{"formula": "FeCoNi(100) surface", "sg": "Imm2", "case": "thickness t = 6.0 Å", "xc": "DFT-LDA", "work function [eV]": 4.8}
{"formula": "RuBr3", "sg": "P63/mcm", "case": "Cl substituting for Br, 1 in 18", "xc": "PBE+D3(BJ)", "substitution energy [eV]": -0.2}
{"formula": "lithium nitride hydride(001) surface", "sg": "I4_1/a", "case": "thickness t = 7.4 Å", "xc": "PBE+D4", "electron affinity [eV]": 1.4}
{"formula": "InGaSSe", "sg": "R3m", "xc": "rev-vdW-DF2", "remark": "doubtful: it includes the strain energy of another functional's geometry", "energy of formation [eV per atom]": -0.6}